r2SCAN predicts that pyrite-type MgSe₂ has a density of 4.480 g/cm³, a mean distance to the nearest neighbour of 2.493 Å, a lattice constant a of 6.465 Å and a mean distance from the Se site to its first shell of neighbours of 2.378 Å.
HSE06 predicts that RbY₂AgS₄ (P6̄m2, no. 187) has a density of 4.218 g/cm³, a mean distance to the nearest neighbour of 2.835 Å, a lattice constant a of 4.005 Å, a lattice constant c of 14.15 Å and a mean distance from the Ag site to its 6 nearest neighbours of 2.896 Å.
r2SCAN gives InAl₃N₃P (Pm, no. 6) a density of 4.088 g/cm³, a mean distance to the nearest neighbour of 1.971 Å, a lattice constant a of 5.356 Å, a lattice constant b of 3.364 Å, a lattice constant c of 6.059 Å and a β of the conventional cell of 90.45 °.
r2SCAN predicts that Be3HgTe4 (P-43m) (-1.5% biaxial strain in the (110) plane) has a density of 6.100 g/cm³, a mean distance to the nearest neighbour of 2.498 Å, a shortest distance from Hg to its first shell of neighbours of 2.730 Å, a longest distance from Hg to its first shell of neighbours of 2.737 Å and a strain normal to the (110) plane of 1.069 %.
r2SCAN gives RbZnAlBr₆ (P312, no. 149) a density of 3.676 g/cm³, a mean distance to the nearest neighbour of 2.629 Å, a lattice constant a of 6.636 Å, a lattice constant c of 7.783 Å and a mean distance from the Al site to its 6 nearest neighbours of 2.515 Å.
r2SCAN gives CaCd₂Ag₂ (I4/mmm, no. 139) a density of 6.818 g/cm³, a mean distance to the nearest neighbour of 2.891 Å, a lattice constant a of 4.315 Å, a lattice constant c of 12.57 Å and a mean distance from the Cd site to its 9 nearest neighbours of 3.034 Å.
r2SCAN predicts that Ca₄Zn₂NiRu₃ (Cm, no. 8) has a density of 5.369 g/cm³, a mean distance to the nearest neighbour of 2.684 Å, a lattice constant a of 6.645 Å, a lattice constant b of 9.218 Å, a lattice constant c of 6.631 Å and a β of the conventional cell of 96.01 °.
r2SCAN predicts that RhNiMgIn (Pmmm, no. 47) has a density of 8.316 g/cm³, a mean distance to the nearest neighbour of 2.678 Å, a mean distance from Mg to its 8 nearest neighbours of 2.698 Å and a mean distance from In to its 8 nearest neighbours of 2.698 Å.
r2SCAN gives AgAuIn₂Se₄ (I4̄, no. 82) a density of 6.337 g/cm³, a mean distance to the nearest neighbour of 2.621 Å, a lattice constant a of 6.108 Å, a lattice constant c of 11.95 Å and a mean distance from the In site to its 4 nearest neighbours of 2.617 Å.
r2SCAN+D3(BJ) predicts that HfZrTiS₆ (P312, no. 149) has a density of 4.395 g/cm³, a mean distance to the nearest neighbour of 2.467 Å, a lattice constant a of 6.190 Å, a lattice constant c of 5.807 Å and a mean distance from the S site to its 3 nearest neighbours of 2.509 Å.
r2SCAN gives MgScGaS₄ (Imma, no. 74) a density of 3.148 g/cm³, a mean distance to the nearest neighbour of 2.377 Å, a lattice constant a of 7.341 Å, a lattice constant b of 7.364 Å, a lattice constant c of 10.43 Å and a mean distance from the Ga site to its 4 nearest neighbours of 2.307 Å.
PBEsol predicts that CsLi₂F₃ (I4/mmm, no. 139) has a density of 4.254 g/cm³, a mean distance to the nearest neighbour of 2.122 Å, a lattice constant a of 3.984 Å, a lattice constant c of 10.02 Å and a mean distance from the Cs site to its 8 nearest neighbours of 2.981 Å.
HSE06 predicts that In₄AlGaN₆ (Pm, no. 6) has a density of 6.416 g/cm³, a mean distance to the nearest neighbour of 2.014 Å, a lattice constant a of 5.891 Å, a lattice constant b of 3.382 Å, a lattice constant c of 8.315 Å and a β of the conventional cell of 90.26 °.
PBEsol predicts that Nb₂TaMo₃ (P4mm, no. 99) has a density of 11.10 g/cm³, a mean distance to the nearest neighbour of 2.744 Å, a lattice constant a of 3.187 Å, a lattice constant c of 9.639 Å and a mean distance from the Nb site to its 14 nearest neighbours of 2.957 Å.
r2SCAN predicts that Ga₄AsSb₃ (Pmm2, no. 25) has a density of 5.482 g/cm³, a mean distance to the nearest neighbour of 2.561 Å, a lattice constant a of 4.261 Å, a lattice constant b of 8.524 Å, a lattice constant c of 5.996 Å and a mean distance from the Ga site to its 4 nearest neighbours of 2.607 Å.
r2SCAN gives MoCu₄ (R3̄m, no. 166) a density of 9.269 g/cm³, a mean distance to the nearest neighbour of 2.541 Å, a lattice constant a of 2.613 Å, a lattice constant c of 31.83 Å and a mean distance from the Cu site to its 12 nearest neighbours of 2.594 Å.
r2SCAN gives Cu₇Ag (Fm3̄m, no. 225) a density of 9.375 g/cm³, a mean distance to the nearest neighbour of 2.587 Å, a lattice constant a of 7.316 Å and a mean distance from the Cu site to its 12 nearest neighbours of 2.587 Å.
PBEsol gives TiW₃N₄ (P6̄m2, no. 187) a density of 13.83 g/cm³, a mean distance to the nearest neighbour of 2.137 Å, a lattice constant a of 2.824 Å, a lattice constant c of 11.39 Å and a mean distance from the W site to its 6 nearest neighbours of 2.172 Å.
r2SCAN predicts that AgTlTe (P6̄m2, no. 187) has a density of 7.859 g/cm³, a mean distance to the nearest neighbour of 3.042 Å, a lattice constant a of 4.761 Å, a lattice constant c of 4.735 Å and a shortest distance from Ag to another atom of 2.749 Å.
r2SCAN predicts that SrYAg₂ (P4/mmm, no. 123) has a density of 6.128 g/cm³, a mean distance to the nearest neighbour of 3.175 Å, a lattice constant a of 3.739 Å, a lattice constant c of 7.601 Å and a mean distance from the Y site to its 8 nearest neighbours of 3.083 Å.
When Y2O3 (Ia-3) is measured, the density is 5.033 g/cm³ (theoretical (fully dense) density). HSE06 gives yttrium sesquioxide (Y₂O₃) (P6₃/mmc, no. 194) a density of 4.952 g/cm³, a mean distance to the nearest neighbour of 2.213 Å, a lattice constant a of 3.691 Å, a lattice constant c of 12.84 Å and a mean distance from the Y site to its first shell of neighbours of 2.266 Å.
r2SCAN gives Be₂Ge₂PBi₃ (C2, no. 5) a density of 6.809 g/cm³, a mean distance to the nearest neighbour of 2.358 Å, a lattice constant a of 13.09 Å, a lattice constant b of 5.866 Å, a lattice constant c of 5.825 Å and a β of the conventional cell of 116.4 °.
r2SCAN gives Rb₄PdPtH₄ (Cmmm, no. 65) a density of 4.586 g/cm³, a mean distance to the nearest neighbour of 2.190 Å, a lattice constant a of 6.082 Å, a lattice constant b of 12.67 Å, a lattice constant c of 6.083 Å and a mean distance from the Rb site to its 5 nearest neighbours of 3.024 Å.
r2SCAN gives Zr₃TaN (Pm3̄m, no. 221) a density of 8.582 g/cm³, a mean distance to the nearest neighbour of 2.432 Å, a lattice constant a of 4.492 Å and a mean distance from the Zr site to its 2 nearest neighbours of 2.246 Å.